First-principles data

Within r²SCAN, HfB2 (P6/mmm) (AlB2-type structure, in tension along [2-1-10], other stresses relaxed) is found to have an interatomic distance for the most elongated B–B neighbor pair under 0% tensile strain of 1.811 Å, an interatomic distance for the most elongated B–B neighbor pair under 1% tensile strain of 1.825 Å, an interatomic distance for the most elongated B–B neighbor pair under 2.5% tensile strain of 1.846 Å, an interatomic distance for the most elongated B–B neighbor pair under 5% tensile strain of 1.883 Å, an interatomic distance for the most elongated B–B neighbor pair under 7.5% tensile strain of 1.921 Å and an interatomic distance for the most elongated B–B neighbor pair under 10% tensile strain of 1.961 Å.